| Crystal | Symmetry | Method | Zero-point shift of the gap at a fixed lattice, with r2SCAN's phonons [meV] | Shift of the gap at 300 K at a fixed lattice, with r2SCAN's phonons [meV] |
|---|---|---|---|---|
| double perovskite strontium aluminum niobate | - | r²SCAN's harmonic phonons | -502 | -552 |
| w-boron arsenide | - | r²SCAN's harmonic phonons | -95 | -127 |
| AcTaO4 | I4_1/a, no. 88 | r²SCAN's harmonic phonons | -636 | -903 |
| Ba3PO2N2H | C2/c, no. 15 | r²SCAN's harmonic phonons | -401 | -567 |
| chalcopyrite copper aluminum disulfide | - | r²SCAN's harmonic phonons | -95 | -150 |